film of rhombohedral LiPb(10-11) on orthorhombic Y3TaO7(010) | r²SCAN+rVV10 with HSE06 band edges (remark: this method failed a lab check: a barrier's change between two metals on one substrate) | Schottky barrier Φ_n: 0.489 eV | Schottky barrier Φ_p: 4.58 eV
Pb(001) on TiO2-ended BaTiO3(001) (cubic perovskite structure) | r²SCAN+rVV10 (remark: this method failed a lab check: a work of adhesion's change between two substrates) | ideal work of separation (W_sep): 0.610 J/m^2 | W_adh (upper limit 2 × metal surface energy): 0.607 J/m^2 | contact angle: 72.4 deg
face-centered cubic Au(110)/orthorhombic Rh2S3(100) interface, fit 2 | r²SCAN+rVV10 (remark: this method failed a lab check: work of separation) | separation work: 1.47 J/m^2
face-centered cubic Ag(111)/grossite CaAl4O7(100) interface, fit 2 | r²SCAN+rVV10 | closest atomic contact across the interface: 2.38 Å | interface dipole potential: 1.02 eV
tetragonal Fe2B(001)/α-W(100) interface | r²SCAN+rVV10 | separation work: 5.86 J/m^2 | closest atomic contact across the interface: 2.07 Å | Φ(Fe2B) − Φ(W): 1.04 eV
a-SiO2/(Al,Ta)O_x/a-HfO2 (Al:Ta = 75:25 in the interlayer) | DFT-r2SCAN (remark: a learned potential made the glass) | change in threshold voltage: 0.077 V | increase in total thickness (Δd): 2.30 Å | energy relative to the crystalline oxide, normalised per cation: 0.328 eV
InAsP (P fraction 0.0625)/In0.1875Ga0.8125As0.4375Sb0.5625 heterojunction (substrate: GaSb(001)) | HSE06 with spin–orbit coupling | conduction-band offset (In0.1875Ga0.8125As0.4375Sb0.5625 minus InAs0.9375P0.0625): 0.398 eV | valence-band offset (InAs0.9375P0.0625 minus In0.1875Ga0.8125As0.4375Sb0.5625): -0.462 eV | calculated band gap of InAs0.9375P0.0625: 0.303 eV | calculated band gap of In0.1875Ga0.8125As0.4375Sb0.5625: 0.240 eV
GaN/In0.25Al0.125Ga0.625N heterojunction (substrate: GaN(10−10)) | HSE06 with spin–orbit coupling | calculated band gap of GaN: 3.22 eV
I4/mmm Sr3Ti2O7(001) on Pnnm RuP2(101) | r²SCAN+rVV10 | separation work: 1.13 J/m^2 | closest atomic contact across the interface: 1.64 Å | interface dipole potential: -2.76 eV
I4/mmm WSi2(110) on Fm-3m ThO2(111) | r²SCAN+rVV10 | closest atomic contact across the interface: 1.74 Å | interface dipole potential: 1.08 eV
Cu3Au-type VIr3(100)/normal spinel MgIn2S4(100) interface | r²SCAN+rVV10 | closest atomic contact across the interface: 2.33 Å | interface dipole potential: 0.117 eV
tetragonal Cu2ZnGeSe4(101)/cubic CdSe(110) interface | r²SCAN+rVV10 | separation work: 0.686 J/m^2 | closest atomic contact across the interface: 2.31 Å | interface dipole potential: 0.250 eV